## Sc2Rh5ZnB2 (space group P4/mbm), Ga atom occupying a B lattice site, 1 of 8 replaced
r²SCAN results
cell length a: 9.288 Å
unit cell dimension c: 3.100 Å
average distance from the dopant site to its 6 nearest neighbors: 2.379 Å
per-atom volume change ΔV/V_0: 2.298 %

## La2Rh3ZnSi4 (space group P-4m2), Au atom occupying a Rh lattice site (5-fold site), 1 of 12 replaced
MS0 results
density of electronic states g(E) within roughly 0.4 eV on either side of the Fermi level: 0.537 states/eV per atom

## Hf2SnS6, neutral Hf monovacancy in a sheet, supercell size: 36 atoms, reference: pure elements
GGA-PBEsol results
ΔE_f: 6.75 eV

## SrCu2SnSb2 (space group P-3m1), Te substituting for Sb, 1 in 8
MVS results
density of electronic states g(E) within roughly 0.4 eV on either side of the Fermi level: 0.187 states/eV per atom

## MnCo5 (space group P4/mmm), (101) surface, 7.1 Å thin film
DFT-LDA results
remark: doubtful: it includes the strain energy of another functional's geometry
γ_surf: 3.62 J m-2

## TbNi2P2 (space group I4/mmm), (100) surface, 3.8 Å thin film
PBEsol+DMFT results
largest long-lived d-shell local moment in the paramagnetic state: 0.057 μ_B
largest equal-time local magnetic moment of any d shell: 0.967 μ_B
mass enhancement factor: 1.129

## PdNiCu (space group I4mm), (110) surface, 9.4 Å thin film
vdW-DF-cx results
remark: doubtful: it includes the strain energy of another functional's geometry
γ_surf: 2.35 J m-2

## hexagonal MnFeP (space group P-62m), neutral P vacancy (next to 3 Fe and 6 Mn), 27-atom cell
HSE results
density of electronic states g(E) within roughly 0.4 eV on either side of the Fermi level: 0.223 states/eV per atom
spin polarization near E_F: 7.82 %
total spin moment m_s of the cell: 44.6 μ_B
highest spin moment of any atom: 3.647 μ_B

## VNiGe (space group Pnma)
WC results
calculated band gap: 0.00 eV

## Hf2TaNbC4 (space group R-3m), neutral Ta monovacancy, 32 atoms per supercell
r²SCAN+D3(BJ)-ATM+SOC results
remark: doubtful: the average over energy may be far from the value at the Fermi level itself, and can even change the other way
density of electronic states g(E) within roughly 0.4 eV on either side of the Fermi level: 0.270 states/eV per atom

## TiHf2NbO8 (space group Cmmm), neutral O vacancy (next to 2 Hf and 1 Nb), 24-atom cell, from the pure elements
GGA-PBEsol results
ΔE_f: 6.58 eV

## BaZn2InSn, (100) film, about 9 Å thick (on the ordered crystal's own axes), with Ga for the outermost In
GGA-PBEsol results
density of electronic states g(E) within roughly 0.2 eV on either side of the Fermi level: 0.381 states/eV per atom